DFT results

At the DFT (LDA) level, wz-AlN:Sc (25 at.% of cations) with Sc in unbroken [0001] columns (Al36Sc12N48 supercell, zero stress) (remark: the same calculation in r2SCAN+rVV10 missed its lab check) shows an electromechanical coupling factor kt² of 18.0 %.
At the r2SCAN+rVV10 level, wurtzite AlN with 8.33% B on the cation sublattice ((0001) film, +2% biaxial strain, one Al44B4N48 SQS) (remark: this method missed its lab check) shows an electromechanical coupling factor kt² of 10.6 %.
At the DFT (r2SCAN) level, wurtzite AlN with Si on 6.25% of the cation sites and compensating vacancies on 2.08% of the cation sites ((0001) film at -2% biaxial strain, one quasi-random Al44Si3N48 cell) (remark: the same calculation in r2SCAN+rVV10 missed its lab check) shows an electromechanical coupling factor kt² of 3.6 %.
At the DFT (LDA) level, O-doped wurtzite Al0.83Sc0.17N with O on 12.5% of anion sites and charge-compensating vacancies on 4.17% of cation sites (fully relaxed, single Al38Sc8N42O6 SQS) (remark: the same calculation in r2SCAN+rVV10 missed its lab check) shows an electromechanical coupling factor kt² of 18.0 %.
According to DFT (LDA), wurtzite AlN with 41.7% Sc on the cation sublattice ((0001) film, -1% biaxial strain, one Al28Sc20N48 SQS) (remark: the same calculation in r2SCAN+rVV10 missed its lab check; functionals disagree widely) has an electromechanical coupling factor kt² of 29.6 %.
At the DFT (PBEsol) level, wurtzite ZnO with 25% Be on the cation sublattice ((0001) film, +3% biaxial strain, one Zn36Be12O48 SQS) (remark: not checked against measurements) shows an electromechanical coupling factor kt² of 12.5 %.
At the DFT (LDA) level, wurtzite Al0.67Sc0.33N with 16.7% Y on the cation sublattice ((0001) film, -1% biaxial strain, one Al24Sc16Y8N48 SQS) (remark: the same calculation in r2SCAN+rVV10 missed its lab check) shows an electromechanical coupling factor kt² of 28.2 %.
According to DFT (LDA), wurtzite Al0.75Sc0.25N:Si with 6.25% cation-site substitution and 2.08% of cation sites vacant for charge compensation ((0001) film, -3% biaxial strain, one Al32Sc12Si3N48 SQS) (remark: the same calculation in r2SCAN+rVV10 missed its lab check) has an electromechanical coupling factor kt² of 7.4 %.
At the hybrid DFT (HSE06) level, wurtzite-phase AlN in which arsenic occupies 4.17% of the anion positions (Al48N46As2 supercell, zero stress) (remark: the same calculation in r2SCAN+rVV10 missed its lab check) shows an electromechanical coupling factor kt² of 5.9 %.
At the r2SCAN+rVV10 level, wurtzite Al0.67Sc0.33N with 8.33% La on the cation sublattice ((0001) film, +3% biaxial strain, one Al28Sc16La4N48 SQS) (remark: this method missed its lab check) shows an electromechanical coupling factor kt² of 29.3 %.
According to hybrid DFT (HSE06), strontium- and silicon-codoped wurtzite GaN, with 8.33% and 8.33% of cation sites occupied, respectively (fully relaxed, single Ga40Sr4Si4N48 SQS) (remark: not checked against measurements) has an electromechanical coupling factor kt² of 1.9 %.
According to DFT (r2SCAN), wurtzite AlN with 33.3% La on the cation sublattice ((0001) film, +2% biaxial strain, one Al32La16N48 SQS) (remark: the same calculation in r2SCAN+rVV10 missed its lab check) has an electromechanical coupling factor kt² of 4.0 %.
According to DFT (LDA), wurtzite Zn0.67Mg0.33O with La on 8.33% of the cation sites and compensating vacancies on 4.17% of the cation sites (stress-free, one quasi-random Zn26Mg16La4O48 cell) (remark: not checked against measurements) has an electromechanical coupling factor kt² of 10.9 %.
According to DFT (r2SCAN), wurtzite AlN with In on 25% of the cation sites, with the dopants filling adjacent basal planes in turn (stress-free, Al36In12N48 cell) (remark: the same calculation in r2SCAN+rVV10 missed its lab check) has an electromechanical coupling factor kt² of 3.8 %.
At the hybrid DFT (HSE06) level, wurtzite Al0.75Sc0.25N in which Hf replaces 2.08% of the cations and C replaces 2.08% of the anions (fully relaxed, single Al35Sc12HfCN47 SQS) (remark: the same calculation in r2SCAN+rVV10 missed its lab check) shows an electromechanical coupling factor kt² of 18.6 %.
At the DFT (r2SCAN) level, wurtzite GaN with 8.33% Er on the cation sublattice (fully relaxed, single Ga44Er4N48 SQS) (remark: not checked against measurements) shows an electromechanical coupling factor kt² of 2.9 %.
At the r2SCAN+rVV10 level, wurtzite ZnO with 33.3% Mg on the cation sublattice ((0001) film, +3% biaxial strain, one Zn32Mg16O48 SQS) (remark: not checked against measurements) shows an electromechanical coupling factor kt² of 33.8 %.
According to r2SCAN+rVV10, wurtzite AlN with Ca on 8.33% of the cation sites and Zr on 8.33% of the cation sites ((0001) film at -3% biaxial strain, one quasi-random Al40Ca4Zr4N48 cell) (remark: this method missed its lab check) has an electromechanical coupling factor kt² of 3.2 %.
At the DFT (r2SCAN) level, zinc- and titanium-codoped wurtzite AlN, with 8.33% and 8.33% of cation sites occupied, respectively ((0001) film, 0% biaxial strain, one Al40Zn4Ti4N48 SQS) (remark: the same calculation in r2SCAN+rVV10 missed its lab check) shows an electromechanical coupling factor kt² of 7.7 %.
According to DFT (PBEsol), wurtzite Al0.75Sc0.25N in which Hf replaces 4.17% of the cations and C replaces 4.17% of the anions (fully relaxed, single Al34Sc12Hf2C2N46 SQS) (remark: the same calculation in r2SCAN+rVV10 missed its lab check) has an electromechanical coupling factor kt² of 21.8 %.
At the DFT (PBEsol) level, wurtzite Ga0.75Sc0.25N with 4.17% Y on the cation sublattice (fully relaxed, single Ga34Sc12Y2N48 SQS) (remark: not checked against measurements) shows an electromechanical coupling factor kt² of 9.1 %.
At the hybrid DFT (HSE06) level, magnesium- and titanium-codoped wurtzite Al0.67Sc0.33N, with 2.08% and 2.08% of cation sites occupied, respectively (fully relaxed, single Al30Sc16TiMgN48 SQS) (remark: the same calculation in r2SCAN+rVV10 missed its lab check) shows an electromechanical coupling factor kt² of 23.2 %.
At the DFT (r2SCAN) level, calcium- and hafnium-codoped wurtzite AlN, with 16.7% and 16.7% of cation sites occupied, respectively ((0001) film, +2% biaxial strain, one Al32Ca8Hf8N48 SQS) (remark: the same calculation in r2SCAN+rVV10 missed its lab check) shows an electromechanical coupling factor kt² of 16.6 %.
At the DFT (LDA) level, wurtzite ZnO with 8.33% Ca on the cation sublattice ((0001) film, -3% biaxial strain, one Zn44Ca4O48 SQS) (remark: not checked against measurements) shows an electromechanical coupling factor kt² of 4.3 %.
At the r2SCAN+rVV10 level, wurtzite Al0.67Sc0.33N with 8.33% In on the cation sublattice (fully relaxed, single Al28Sc16In4N48 SQS) (remark: this method missed its lab check) shows an electromechanical coupling factor kt² of 18.6 %.
At the DFT (PBEsol) level, calcium- and zirconium-codoped wurtzite AlN, with 16.7% and 16.7% of cation sites occupied, respectively ((0001) film, -3% biaxial strain, one Al32Ca8Zr8N48 SQS) (remark: the same calculation in r2SCAN+rVV10 missed its lab check) shows an electromechanical coupling factor kt² of 4.2 %.
At the r2SCAN+rVV10 level, wurtzite AlN with 8.33% Y on the cation sublattice ((0001) film, -1% biaxial strain, one Al44Y4N48 SQS) (remark: this method missed its lab check) shows an electromechanical coupling factor kt² of 6.9 %.
At the hybrid DFT (HSE06) level, wurtzite AlN with 16.7% Yb on the cation sublattice (fully relaxed, single Al40Yb8N48 SQS) (remark: the same calculation in r2SCAN+rVV10 missed its lab check) shows an electromechanical coupling factor kt² of 11.4 %.
According to hybrid DFT (HSE06), wurtzite AlN with 33.3% Lu on the cation sublattice (fully relaxed, single Al32Lu16N48 SQS) (remark: the same calculation in r2SCAN+rVV10 missed its lab check) has an electromechanical coupling factor kt² of 16.2 %.
At the r2SCAN+rVV10 level, wurtzite GaN with 33.3% Sc on the cation sublattice ((0001) film, +1% biaxial strain, one Ga32Sc16N48 SQS) (remark: not checked against measurements) shows an electromechanical coupling factor kt² of 14.6 %.
According to DFT (LDA), wurtzite AlN with Mg on 25% of the cation sites and Hf on 25% of the cation sites (stress-free, one quasi-random Al24Mg12Hf12N48 cell) (remark: the same calculation in r2SCAN+rVV10 missed its lab check) has an electromechanical coupling factor kt² of 41.0 %.
At the r2SCAN+rVV10 level, wurtzite GaN:Hf with 18.8% cation-site substitution and 6.25% of cation sites vacant for charge compensation (fully relaxed, single Ga36Hf9N48 SQS) (remark: not checked against measurements; functionals disagree widely) shows an electromechanical coupling factor kt² of 4.4 %.